{"formula": "(20-1) MnO16Ti7 surface", "sg": "#11", "xc": "the study of adsorption in HSE06+D4 (starting from r²SCAN's structures)", "HSE06-D4 adsorption energy of H2O [eV]": -0.93, "HSE06-D4 adsorption energy of NH3 [eV]": -1.49, "E_ads(H2O) − E_ads(NH3) (HSE06+D4) [eV]": 0.57}
{"formula": "(100) zircon-type lutetium orthovanadate surface", "xc": "the study of adsorption in HSE06+D4 (starting from r²SCAN's structures)", "HSE06-D4 adsorption energy of H2O [eV]": -0.91, "HSE06-D4 adsorption energy of NH3 [eV]": -1.10, "E_ads(H2O) − E_ads(NH3) (HSE06+D4) [eV]": 0.19}
{"formula": "(010) Ga2O8SbTa surface", "sg": "#13", "xc": "the study of adsorption in HSE06+D4 (starting from r²SCAN's structures)", "HSE06-D4 adsorption energy of H2O [eV]": -0.92}
{"formula": "(10-12) GaO9V3 surface", "sg": "#176", "xc": "the study of adsorption in HSE06+D4 (starting from r²SCAN's structures)", "HSE06-D4 adsorption energy of H2O [eV]": -0.94}
{"formula": "(100) CoGa5O9 surface", "sg": "#12", "xc": "the study of adsorption in HSE06+D4 (starting from r²SCAN's structures)", "HSE06-D4 adsorption energy of H2O [eV]": -1.11, "HSE06-D4 adsorption energy of NH3 [eV]": -1.65, "E_ads(H2O) − E_ads(NH3) (HSE06+D4) [eV]": 0.53}
{"formula": "Li2ZnPtTi2O8", "sg": "P212121", "case": "(010) surface", "xc": "the study of adsorption in HSE06+D4 (starting from r²SCAN's structures)", "HSE06-D4 adsorption energy of H2O [eV]": -1.29, "HSE06-D4 adsorption energy of NH3 [eV]": -1.99, "E_ads(H2O) − E_ads(NH3) (HSE06+D4) [eV]": 0.69}
{"formula": "(010) wolframite nickel tungstate surface", "xc": "the study of adsorption in HSE06+D4 (starting from r²SCAN's structures)", "HSE06-D4 adsorption energy of H2O [eV]": -0.98, "HSE06-D4 adsorption energy of NH3 [eV]": -1.22, "E_ads(H2O) − E_ads(NH3) (HSE06+D4) [eV]": 0.24}
{"formula": "PbTcO3", "sg": "P31c", "case": "(10-10) surface", "xc": "the study of adsorption in HSE06+D4 (starting from r²SCAN's structures)", "HSE06-D4 adsorption energy of H2O [eV]": -0.98}